{"compound": "low-cristobalite SiO2 (101) facet terminated by single silanols at 4.9/nm²", "system": "C atom (in a molecule with no bond to the surface; bonded to 3 H and C; C-C 1.51 Å; one of 3 alike) of intact adsorbed Zr(NEtMe)4, coverage 0.61 per nm²", "method": "PBEsol ΔSCF on r²SCAN+rVV10 geometries", "remark": "its lab check passed, but had no case like this; at best metastable, as a reacted form is lower", "C 1s binding energy (referenced to the vacuum level of the adsorbate-free surface, calibrated to one measured line) [eV]": 289.84}